compound  space group  method  mean atomic volume [Å³/atom]
orthorhombic Ag$_9$Mg$_5$  No. 51  DFT-r2SCAN  17.7
rhombohedral MoTaHf$_2$C$_4$  No. 166  DFT-r2SCAN  11.5